Computed values

- alpha-quartz silica (#154), Hf atom occupying a Si lattice site neighboring a F atom occupying an O lattice site, spin state with total moment 1 μB for defect charge 0 and 0 μB for defect charge -1, metastable form of the defect at charge 0: DFT-HSE06 (remark: one charge is never the lowest (negative U); it has rearranged away from the named sites; such energies were too low in their lab check) vertical luminescence energy for conduction-band electron capture, initial defect charge 0 0.33 eV, vertical photoionization energy for electron emission from charge state -1 5.35 eV, classical (Franck-Condon) emission energy for radiative hole capture at charge -1 2.47 eV, vertical photoionisation energy for hole release from charge state 0 7.49 eV